In2Se [Pnnm]; r2SCAN+rVV10 (remark: has imaginary modes; without LO-TO splitting); maximum zone-center phonon frequency (no LO-TO splitting) 157 cm^-1
dolomite calcium magnesium carbonate, hole carriers; r2SCAN + spin-orbit coupling (remark: The holes are so heavy that they may hop rather than move in bands, which the calculation assumes); Seebeck coefficient (1e+18 cm⁻³ doping, 900 K) 900 uV/K; Seebeck coefficient (1e+19 cm⁻³ doping, 900 K) 702 uV/K; Seebeck coefficient (1e+20 cm⁻³ doping, 900 K) 503 uV/K; Seebeck coefficient (1e+21 cm⁻³ doping, 900 K) 303 uV/K
Al2Se3 (aluminium selenide) [Cc], at 300 kelvin; r2SCAN+rVV10; frequency below which phonons contribute 50% of κL in 100 nm grains 54 cm^-1; frequency below which phonons contribute 90% of κL in 100 nm grains 123 cm^-1
C4H3AgN2O [P21/c]; r2SCAN+rVV10; mean on-site interatomic force constant (IFC) for Ag 81 N/m; mean on-site interatomic force constant (IFC) for C 823 N/m; mean on-site interatomic force constant (IFC) for O 398 N/m; mean on-site interatomic force constant (IFC) for N 601 N/m; mean on-site interatomic force constant (IFC) for H 234 N/m